| crystal | space group | system | theory | remark | result |
|---|---|---|---|---|---|
| Sr2Zn2Sb2O | P63/mmc | neutral Sr vacancy (3-fold site), 42-atom cell, from the pure elements | hybrid DFT (HSE06) | doubtful: it includes the strain energy of another functional's geometry | ΔEf 4.91 eV |
| (110)-oriented tetragonal Ti4RuCoCu2 surface | P4mm | 6.5 Å thick | DFT (r2SCAN) | doubtful: it includes the strain energy of another functional's geometry | surface energy γ 2.04 J m⁻² |
| orthorhombic Mn2SnPb3 | Fmm2 | - | MACE-MPA-0 (machine-learned potential) | - | isotropic shear modulus μ (Hill approximation) 19.80 GPa; isotropic Young's modulus in the Voigt–Reuss–Hill (VRH) scheme 52.06 GPa; maximum zone-centre vibrational frequency of the computational cell 120.6 cm-1; formation energy referenced to the I4/mcm phases of MnSn2 and MnPb2 16.84 meV atom⁻¹; ν (Hill average) 0.315; polycrystalline longitudinal sound velocity 2.710 km s⁻¹ |
| LiTi3O6 | R3 | - | r2SCAN+rVV10 | - | electronic density of states near the Fermi level (within about 0.4 eV) 0.362 states/eV per atom; spin polarisation in the vicinity of the Fermi level 45.86 %; largest local spin magnetic moment μ_spin 0.335 μB |
| monoclinic Ta2Nb6AsP7 | Pm | Nb_i (q = 0) defect, vs. pure elements, 32 atoms/cell | DFT-LDA | doubtful: it includes the strain energy of another functional's geometry | ΔEf 4.70 eV |
| K3Ta2FeO9 | P-3m1 | neutral Fe-on-Ta antisite, 30-atom cell | DFT (r2SCAN) | doubtful | calculated largest eigenvalue gap in the neighborhood of the Fermi level 0.359 eV; calculated ε(lowest unoccupied) − ε(highest occupied) 0.000 eV |
| (100)-oriented monoclinic Ca2ZnNAs surface | P21/m | 12.7 Å thick | SOGGA | doubtful: it includes the strain energy of another functional's geometry | surface energy γ 0.79 J m⁻² |
| WMo3S3Se5 | P1 | neutral Se vacancy (site 1 of 5), 24-atom cell, from the pure elements | DFT-LDA | doubtful: it includes the strain energy of another functional's geometry | ΔEf 3.05 eV |
| Pt2Al3 | P-3m1 | Hf substituting for Al (6-fold site), 1 in 18 | optB88-vdW | doubtful: it includes the strain energy of another functional's geometry | substitution energy E_sub 0.74 eV |
| ZrTi3Ge3Si5 | P2 | - | DFT-LDA | - | electronic density of states near the Fermi level (within about 0.4 eV) 0.382 states/eV per atom |
| Tl5Cl3Br2 | C2/m | (010) surface, 4.4 Å film | hybrid DFT (HSE06) | - | calculated minimum vertical band gap 4.346 eV |
| trigonal NbW3Se5Te3 | P3m1 | Br_Se defect (site 3 of 5), 1-in-15 replacement | r2SCAN+rVV10 | - | electronic density of states near the Fermi level (within about 0.4 eV) 0.408 states/eV per atom |